Simulation summary

TiW2NiSi4 (Pm, no. 6) by DFT (PBEsol) → a-axis length 4.794 Å, lattice parameter b 4.075 Å, lattice constant c 5.651 Å, density ρ 9.004 g cm⁻³, avg. NN distance r_NN 2.401 Å, β (conventional cell) 101.5 °
C3I3N3 (R-3c, no. 167) by HSE06+D3 → a-axis length 7.994 Å, lattice constant c 23.00 Å, density ρ 3.590 g cm⁻³, avg. NN distance r_NN 1.578 Å, smallest first-neighbour distance of carbon 1.328 Å, maximum first-shell C–neighbour separation r_max 1.328 Å